Within DD-PBE0 on HSE06 geometries, the Nb$_\text{Hf}$–F$_\text{i}$ pair in m-HfO$_{2}$ (charge +1, spin 1/2, about C1 symmetry, nucleus: Hf with 7 O at 2.06 to 2.22 Å, 2.18 Å from the atom with the most spin) (remark: the isotropic part lacks core polarization) is found to have an isotropic hyperfine coupling constant of ¹⁷⁷Hf of -16.3 MHz and a dipolar ¹⁷⁷Hf hyperfine coupling constant T (A∥ = a$_{iso}$ + 2T) of -0.70 MHz. The C$_\text{O}$–Ga$_\text{Hf}$ pair in ordered Hf$_{0.5}$Zr$_{0.5}$O$_{2}$ (space group Pc, No. 7) (polar orthorhombic phase, Hf and Zr in alternate (001) planes, charge 0, spin 1/2, on the O site with 2 Hf and 1 Zr at a mean 2.11 Å, about C1 symmetry, nucleus: Hf with 7 O at 2.09 to 2.29 Å, 3.06 Å from the atom with the most spin) was studied in r2SCAN on HSE06 geometries (remark: this charge is never the stable one; the isotropic part lacks core polarization), where its isotropic hyperfine coupling constant of ¹⁷⁷Hf equals 22.6 MHz and its dipolar ¹⁷⁷Hf hyperfine coupling constant T (A∥ = a$_{iso}$ + 2T) equals 1.07 MHz. Within PBEsol on HSE06 geometries, Sb$_\text{Hf}$ in HfSiO$_{4}$ (space group I4$_{1}$/amd, No. 141) (charge 0, spin 1/2, about D2d symmetry, nucleus: Hf with 8 O at 2.11 to 2.27 Å, 3.63 Å from the atom with the most spin, mean of 4 alike) (remark: this charge is never the stable one; the isotropic part lacks core polarization) is found to have an isotropic hyperfine coupling constant of ¹⁷⁷Hf of -2.28 MHz and a dipolar ¹⁷⁷Hf hyperfine coupling constant T (A∥ = a$_{iso}$ + 2T) of -0.08 MHz. Within HSE06, the Hf$_\text{Al}$–La$_\text{Al}$ pair in α-Al$_{2}$O$_{3}$ (charge 0, spin 1/2, about C3 symmetry, nucleus: Hf with 6 O at 2.06 to 2.11 Å, part of the defect and with the most spin) (remark: hardly checked against measurements for such a metal; the orbital term is left out, and may be large; the isotropic part lacks core polarization) is found to have an isotropic hyperfine coupling constant of ¹⁷⁷Hf of 8.02 MHz and a dipolar ¹⁷⁷Hf hyperfine coupling constant T (A∥ = a$_{iso}$ + 2T) of 9.03 MHz. The Hf$_\text{Al}$–Si$_\text{Al}$ pair in wurtzite AlN (space group P6$_{3}$mc, No. 186) (charge +1, spin 1/2, about C1 symmetry, nucleus: Hf with 5 N at 2.02 to 2.76 Å, part of the defect and with the most spin) was studied in HSE06 (remark: hardly checked against measurements for such a metal; sensitive to the k-mesh; rough, as it's sensitive to the k-mesh; the orbital term is left out, and may be large; the isotropic part lacks core polarization), where its isotropic hyperfine coupling constant of ¹⁷⁷Hf equals 4.81 MHz and its dipolar ¹⁷⁷Hf hyperfine coupling constant T (A∥ = a$_{iso}$ + 2T) equals -7.68 MHz.